crystal, case, theory, remark, result
low-cristobalite SiO2 (101) facet terminated by single silanols at 4.9/nm², "N atom (in H3N2Ru; bonded to 2 H, N and Ru) of the adsorbed product of the step O-Ru(C5H5)* + N2H4 → O-Ru(NHNH2)* + CpH (earlier: RuCp2 binds at O-H and loses Cp as CpH), adsorbate coverage of 0.61 per nm²", PBEsol ΔSCF on r2SCAN+rVV10 geometries, "its lab check passed, but had no case like this; the product may have lower forms", BE(N 1s) relative to E_vac of the surface prior to adsorption (single-line experimental calibration) 407.41 eV
amorphous InGaZnO4, "O atom (of a hydroxyl; neighbours Ga at 1.96 Å (which has 5 O), Zn at 2.12 Å (4 O), In at 2.40 Å (5 O); H at 0.996 Å; 1.0 Å from the defect) at interstitial H (charge +1; as a hydroxyl; nearest metals Ga at 2.5 Å, Zn at 2.6 Å, Zn at 2.7 Å, In at 2.7 Å and Zn at 3.1 Å)", r2SCAN with half a core hole, such values missed their lab check; a learned potential made the glass, change in oxygen K-edge X-ray absorption onset energy from that of the same atom without the defect 2.17 eV; E_centroid(with defect) − E_centroid(without defect) for the same atom's O K-edge absorption 1.13 eV